Cs2SiH6 in P-3m1
functional: B1WC
computed width of the largest electronic gap close to E$_{F}$: 3.095 eV
computed energy gap between occupied and unoccupied states: 3.095 eV

Ga$_{3}$AlP$_{2}$Sb$_{2}$ in C2, no. 5
functional: AM05
computed width of the largest electronic gap close to E$_{F}$: 0.908 eV
computed energy gap between occupied and unoccupied states: 0.908 eV

Ra$_{2}$CaSeO$_{6}$ in Fm$\bar{3}$m, no. 225, neutral vacancy on the radium sublattice, 40 atoms per supercell
functional: DFT (r2SCAN)
computed width of the largest electronic gap close to E$_{F}$: 2.627 eV
computed energy gap between occupied and unoccupied states: 0.000 eV

Ba$_{3}$W$_{2}$O$_{9}$ in R$\bar{3}$c, no. 167, lutetium incorporated on the barium sublattice, 1 of 6 replaced
functional: hybrid DFT (HSE06)
computed width of the largest electronic gap close to E$_{F}$: 4.099 eV
computed energy gap between occupied and unoccupied states: 0.815 eV
total spin moment per cell: 1 Bohr magnetons
largest atomic spin magnetic moment: 0.212 Bohr magnetons